Calculated properties

amorphous SiO2 with 4.1×10¹⁴ OH/cm², reaction O-H* + HfCp(NMe2)3 → O-Hf(C5H5)(NMe2)2* + HNMe2 (HfCp(NMe2)3 = (cyclopentadienyl)tris(dimethylamido)hafnium) at a full inhibitor layer of bis(dimethylamino)dimethylsilane (bound by SiMe2(NMe2)2 + H* → SiC4H12N* + C2H7N; 2.1 per nm²), less one molecule per cell,, 1.45 nm² cell, gas at 10 Pa by transition-state theory on rev-vdW-DF2//r2SCAN+rVV10 (remark: not checked against measurements; one patch of a glass that a learned potential made; the reference layer relaxed to a lower form; the slab has a lower form; with estimated vibrations) => log₁₀ of the net reaction rate per surface site (s⁻¹) at 150 °C, side reactions ignored 3.4, log₁₀ of the net reaction rate per surface site (s⁻¹) at 250 °C, side reactions ignored 2.2, log₁₀ of the net reaction rate per surface site (s⁻¹) at 350 °C, side reactions ignored 1.4
amorphous HfO2 with 6.7×10¹⁴ OH/cm², reaction O-[C6H11]* + MoCl5 → O-MoCl4* + [C6H11]Cl at a full inhibitor layer of 3-hexyne (bound by hexyne + H* → C6H11*; 2.5 per nm²), 1.19 nm² cell, gas at 10 Pa by transition-state theory on HSE06-D3(BJ)//r2SCAN+rVV10 (remark: not checked against measurements; an unconfirmed saddle; one patch of a glass that a learned potential made; the adsorbed precursor is ionized, so this holds only at about one per cell; the separated products may be too high; with estimated vibrations) => log₁₀ of the net reaction rate per surface site (s⁻¹) at 250 °C, side reactions ignored -7.7, log₁₀ of the net reaction rate per surface site (s⁻¹) at 400 °C, side reactions ignored -6.1, log₁₀ of the net reaction rate per surface site (s⁻¹) at 550 °C, side reactions ignored -5.1
amorphous Si3N4 with 4.3 NH2 and 4.3 NH per nm², reaction N-H* + Mo(C6H6)2 → N-Mo(C6H6)(C6H6·H)*, 1.16 nm² cell, gas at 10 Pa by transition-state theory on optB88-vdW//r2SCAN+rVV10 (remark: r2SCAN+rVV10 missed its lab check on sticking probabilities; a lower path may exist; a structure isn't fully relaxed; an approximate top, which may be no true saddle; its edge-sharing tetrahedra may be unusually reactive; one patch of a glass that a learned potential made; the product can fall back, so it assumes a further step that takes 1 s; the slab has a lower form) => log₁₀ of the net reaction rate per surface site (s⁻¹) at 150 °C, side reactions ignored -15.4, log₁₀ of the net reaction rate per surface site (s⁻¹) at 250 °C, side reactions ignored -15.1, log₁₀ of the net reaction rate per surface site (s⁻¹) at 350 °C, side reactions ignored -14.9, log₁₀ of the net reaction rate per surface site (s⁻¹) at 450 °C, side reactions ignored -14.7
amorphous Al2O3 with 7.2×10¹⁴ OH/cm², reaction O-[C3H9Si]* + AlMe2(OiPr) → O-AlMe(OiPr)* + [C3H9Si]Me (AlMe2(OiPr) = isopropoxodimethylaluminium) at a full inhibitor layer of (dimethylamino)trimethylsilane (bound by SiMe3(NMe2) + H* → SiC3H9* + C2H7N; 2.7 per nm²), 1.11 nm² cell, gas at 10 Pa by transition-state theory on rev-vdW-DF2//r2SCAN+rVV10 (remark: not checked against measurements; one patch of a glass that a learned potential made; the slab has a lower form; with estimated vibrations) => log₁₀ of the net reaction rate per surface site (s⁻¹) at 150 °C, side reactions ignored -12.0, log₁₀ of the net reaction rate per surface site (s⁻¹) at 250 °C, side reactions ignored -10.9, log₁₀ of the net reaction rate per surface site (s⁻¹) at 350 °C, side reactions ignored -10.1
bare Ru(0001), reaction Ru(tmm)(CO)3 → Ru(tmm)(CO)2* + CO* (Ru(tmm)(CO)3 = tricarbonyl(trimethylenemethane)ruthenium) at a full inhibitor layer of pentanenitrile (bound by BuCN → C5H8N* + ½ H2; 2.5 per nm²), 1.57 nm² cell, gas at 10 Pa by transition-state theory on rev-vdW-DF2//r2SCAN+rVV10 (remark: not checked against measurements; from a constrained structure, not a true saddle; the inhibitors move aside, over an unknown barrier; the product can fall back, so it assumes a further step that takes 1 s; the top may be a constrained point on the way into the layer; with estimated vibrations) => log₁₀ of the net reaction rate per surface site (s⁻¹) at 150 °C, side reactions ignored -8.3, log₁₀ of the net reaction rate per surface site (s⁻¹) at 250 °C, side reactions ignored -9.2, log₁₀ of the net reaction rate per surface site (s⁻¹) at 350 °C, side reactions ignored -10.0